| crystal | space group | case | theory | remark | ΔE$_{seg}$ (site adjacent to the fault plane, nearest position, negative = segregation favored) [eV] | E$_{seg}$ at the most stable site near the fault, negative for binding [eV] |
|---|---|---|---|---|---|---|
| ZnSe (zinc selenide) | F-43m | Be substituting for Zn at an intrinsic stacking fault (ISF) on (111), charge 0 | PBEsol on r2SCAN geometries | not checked against measurements | 0.013 | -0.003 |
| WSi2 | I4/mmm | Ni on W's site at the stacking fault on (110), with a shift of 1/4[1-11] | RPBE on r2SCAN geometries | not checked against measurements | 0.351 | -0.341 |